First-principles data

formula, symmetry, theory, result
Ir2NZr6, "P21/c, no. 14", DFT (r2SCAN), field gradient Vzz (Ir) 27.9 ×10²¹ V/m²; field gradient's asymmetry (Ir) 0.38; quadrupole coupling size (Ir) 550 MHz; highest NQR line (Ir) 282 MHz
Ca8Au2Ga, Cm, DFT (r2SCAN), field gradient Vzz (Au) 7.03 ×10²¹ V/m²; field gradient's asymmetry (Au) 0.24; quadrupole coupling size (Au) 92.9 MHz; highest NQR line (Au) 46.9 MHz